rock-salt ZrN (Fm-3m), Ru on Zr's site
functional: r2SCAN
remark: not checked against measurements
one third of the trace of the isotropic elastic dipole tensor, Tr(P)/3 (positive if the defect expands the lattice): -6.3 eV

3C-SiC (F-43m), interstitial Pd, in the lowest form on its migration path
functional: HSE06
remark: a rival form or path lies close; not checked against measurements
isotropic elastic dipole in charge state 0 (positive for lattice expansion): 25.2 eV

NiSi2 (Fm-3m), Sn on Ni's site
functional: RPBE
remark: not checked against measurements
one third of the trace of the isotropic elastic dipole tensor, Tr(P)/3 (positive if the defect expands the lattice): 24.2 eV

Ag (Fm-3m), Nb_Ag center
functional: r2SCAN
remark: the same calculation in PBEsol missed its lab check
one third of the trace of the isotropic elastic dipole tensor, Tr(P)/3 (positive if the defect expands the lattice): 1.4 eV